First-principles data

harmonic transition-state theory on r²SCAN+rVV10//rev-vdW-DF2 predicts that the loss of one H atom from adsorbed SiHBr₂ to the W(110) surface, leaving SiBr₂* and H* (remark: the same calculation in rev-vdW-DF2 missed its lab check on barriers; a reactant or product has no intact minimum; further bonds break past the saddle) has a log10 k_fwd (s⁻¹) at 200 °C of 12.7, a log10 k_fwd (s⁻¹) at 300 °C of 12.8 and a log10 k_fwd (s⁻¹) at 400 °C of 13.0.

HSE06 gives the point defect Au_Ge in zinc blende Ge₀.₅Si₀.₅ (F4̄3m, no. 216) (ordered structure, +1 charge state) (remark: rough, as its electronic state depends on the k-points; rough, as an atom is too loosely held to be harmonic; the force constants are rough) a k_stretch(Au–Si) for the 4 nearest Si atoms of 5.2 eV/Å².

HISS predicts that the point defect N_O in anatase TiO₂ (I4₁/amd, no. 141) (μ_tot(q = +5) = 0 μB, μ_tot(q = +4) = 1 μB) (remark: it has rearranged away from the named sites; one charge is never the lowest (negative U); an unsure charge correction; the host also self-traps holes; such values missed their lab check) has an emission bandwidth at 0 K for hole capture by a center of charge +4 of 0.67 eV.

LAK on r²SCAN geometries gives an H atom (neighbours Zn at 1.65 Å (which has 3 O), Zn at 1.71 Å (3 O); nearest O at 2.91 and 2.96 Å) at an O vacancy holding one H (charge 0; as H on metal; the missing O was bonded to 1 Ga and 2 Zn; nearest metals Zn at 1.7 Å, Ga at 1.9 Å, Zn at 2.3 Å, Zn at 3.2 Å and Zn at 3.4 Å) in amorphous Ga-Zn oxide (Ga:Zn = 1:2) (remark: not checked against measurements; a learned potential made the glass; it may ionize in a larger cell; this form is never the stable one in HSE06) a ¹H Fermi contact hyperfine coupling of 163 MHz, a weakest principal hyperfine coupling to the hydrogen-1 nucleus of 159 MHz, an intermediate-magnitude principal value of the ¹H hyperfine tensor of 162 MHz and a ¹H hyperfine coupling tensor principal component (largest in magnitude) of 169 MHz.

rev-vdW-DF2 predicts that CH₃CH(CH₃)OH* dissociation to CH₃CH(CH₂)OH* + H* on CH₂CHCHCH₂/Ru(0001) with 2.0 CH₂CHCHCH₂ species/nm² (simulation cell of 1.02 nm² in the surface plane) has a d(C–H) at the transition state for the bond being cleaved of 1.49 Å, an absolute value of the transition-state imaginary frequency, frozen slab of 953 1/cm, a net Bader charge of the adsorbate at the transition state of -0.19 e and a zero-point energy correction to the forward activation energy of -0.16 eV.

r²SCAN+rVV10//rev-vdW-DF2 gives the reaction Ru(Me-amd)2(CO)2* → Ru(Me-amd)(CO)2* + Me-amd* on Al-terminated RuAl(100) precovered with 4.3 C2H5 per nm² (1.61 nm² cell, Me-amd: N,N'-dimethylacetamidinate) (remark: the same calculation in rev-vdW-DF2 missed its lab check on clean surfaces' barriers; the barrier may be too high, as the path starts above the reactants' lowest state; only an estimate, as no saddle converged) an energy barrier for the surface reaction from the adsorbed initial state of 1.79 eV and an apparent activation energy relative to the gas-phase reactant of 0.65 eV.

r²SCAN gives the C_N-Hᵢ complex in wurtzite AlN (P6₃mc, no. 186) (charge +1, Cs symmetry, local vibrational mode: the highest of 2, mainly a stretch of C-H) a harmonic vibrational wavenumber of 2972 1/cm, a wavenumber ν̃ in the harmonic approximation for ²H on the defect's H site of 2184 1/cm and a harmonic frequency with ¹³C substituted for ¹²C at the defect C atom of 2963 1/cm.

ωB97M-V/C-PCM//B3LYP-D4 gives aqueous silicon–hydrogen bond oxidation in the Si(SiH₃)₃–H cluster model of Si with H₂O₂ as the oxidizer (1 extra explicit H2O, etchant concentration 1 mol/L, multi-step oxidative route) (remark: this method missed its lab check) a maximum Gibbs energy rise from the reactants or any minimum to a later transition state at 25 °C of 164.5 kJ/mol and a decadic logarithm of the Eyring–Polanyi rate per bond in s⁻¹ at 25 °C with etchant at 1 mol dm⁻³ of -16.0.

RPBE//rev-vdW-DF2 predicts that adsorbed SiH₃CH₃ on NiSi(111) (mixed Ni/Si termination, PF₃ precoverage 2.6 nm⁻²) (simulation cell of 1.16 nm² in the surface plane) (remark: the same calculation in rev-vdW-DF2 missed its lab check on clean surfaces) has a chemisorption or physisorption energy (negative if bound) of 0.36 eV and a change in adsorbate binding energy from the clean surface (positive = weakened, negative = strengthened) of 0.21 eV.

PBEsol (partly with r²SCAN force constants) + T-matrix and Boltzmann transport gives the point defect Mn_In in c-In₂O₃ (C2 In site, charge state +2, 2 unpaired electrons, phonon scattering by free carriers neglected, 1e20 cm⁻³ defects) (remark: the same calculation in r2SCAN missed its lab check on dopants that give free carriers; the defect's scattering is probably a little low; leaves out scattering by the defect's spin or reorientation) a phononic thermal conductivity kph at 200 K of 17.7 W/(m K), a phononic thermal conductivity kph at 400 K of 8.30 W/(m K) and a phononic thermal conductivity kph at 600 K of 5.68 W/(m K).

LAK on r²SCAN geometries gives an O atom (bonded to 1 In and 3 Zn at 1.88 to 2.27 Å) in a-In–Ga–Zn–O with cation ratio In:Ga:Zn = 1:1:2 (pristine, quenched model 7) (remark: such values missed their lab check; a learned potential made the glass) an electric quadrupole coupling constant C_Q of the O-17 nucleus of 2.42 MHz.

r²SCAN predicts that the Y_Zr-Fᵢ complex in monoclinic ZrO₂ (defect charge of -2) (remark: such values missed their lab check) has an oxygen 1s initial-state core-level shift (CLS) in binding energy with respect to the pristine crystal, for the one atom with the highest value among 3 inequivalent types 3.0 Å from the center of the defect of -0.24 eV, a defect-induced change in the 1s binding energy of one oxygen atom 3.1 Å from the center of the defect (initial-state model, relative to the perfect crystal) of -0.37 eV, a defect-induced change in the 1s binding energy of one oxygen atom 3.3 Å from the center of the defect (initial-state model, relative to the perfect crystal) of -0.47 eV, a defect-induced change in the 1s binding energy of one oxygen atom 3.4 Å from the center of the defect (initial-state model, relative to the perfect crystal) of -0.39 eV, a defect-induced change in the 1s binding energy of one oxygen atom 3.5 Å from the center of the defect (initial-state model, relative to the perfect crystal) of -0.58 eV and a defect-induced change in the 1s binding energy of one oxygen atom 3.7 Å from the center of the defect (initial-state model, relative to the perfect crystal) of -0.48 eV.